DFT results

| Crystal | Space group | System | Functional | Remark | Result |
|---|---|---|---|---|---|
| Fe8Li3ZnGe4 | I4/mmm | - | MACE-MPA-0 (machine-learned potential) | - | mean atomic volume 12.4 A^3/atom |
| C4H11NO2Te | Pmn21 | - | rev-vdW-DF2 | - | calculated energy band gap 2.62 eV |
| Ba2Ca2Sb2Se | I4/mmm | - | HSE06 | - | a 5.367 angstrom; lattice constant c 18.08 angstrom; crystal density 4.320 g/cm3; mean nearest-neighbor separation 3.071 angstrom |
| Cr2Ru3Ga | P4/mmm | - | PBEsol | without LO-TO splitting | ω_max(Γ) 291 cm^-1 |
| ReWTe4 | P-3m1 | - | r²SCAN+SOC | - | D(E) averaged from about 0.4 eV below to about 0.4 eV above E_F 0.325 states/eV per atom; largest atomic spin magnetic moment 0.955 Bohr magnetons; magnitude of the largest atomic orbital magnetic moment 0.066 Bohr magnetons |
| MgCdZnSe2S | P1 | P1 configuration, 50% heteroatomic pairs | HSE06 | - | heat of formation -1.02 eV atom⁻¹ |
| TiCoCuAl | F-43m | - | HSE06 | - | D(E) averaged from about 0.2 eV below to about 0.2 eV above E_F 0.692 states/eV per atom; mean Fermi velocity ⟨v_F⟩ 3.316 10⁵ m/s; Hill shear modulus 62.85 GPa; E_VRH 168.1 GPa; single-crystal elastic constant C11 213.9 GPa; single-crystal elastic constant C12 151.7 GPa |
| Sn2Te3 | P1 | biaxially strained by +0.5% in the (001) plane | r2SCAN | - | strain energy per atom 0.146 meV per atom; average in-plane stress (tensile positive) 0.147 GPa |
| ErNiO2 | R-3m | - | PBEsol | not the ground state | net magnetic moment μ 0.50 μ_B/atom |
| K2FeRuO6 | R3m | -0.5% uniaxial strain along [0001] | r2SCAN | - | strain averaged over the two transverse directions 0.040 % |
| ordered Ga0.4Sc0.6N | C2/m | - | r2SCAN | - | hole eff. mass (directional harmonic avg.) 0.483 mₑ |
| VRh8 | I4/mmm | under an applied pressure of 6 GPa | r²SCAN+SOC | - | calculated energy band gap 0.00 eV |
| Ag2ZnGeSe3Te | Ama2 | - | r2SCAN | - | mean atomic volume 26.3 A^3/atom |
| antiperovskite Sr3SnO | - | - | optB88-vdW | - | longitudinal sound speed in the polycrystalline material 4.583 km s⁻¹; shear sound speed (polycrystalline) 2.844 km s⁻¹; Debye temperature from elastic wave velocities 310.4 K |
| Nb5Sb | Cmmm | same cell size and shape as Nb5Bi | BEEF-vdW | - | D(E) averaged from about 0.2 eV below to about 0.2 eV above E_F 0.877 states/eV per atom |
| RbCrVCl6 | P-31c | - | PET-OMat-S (machine-learned potential) | - | mean atomic volume 28.7 A^3/atom |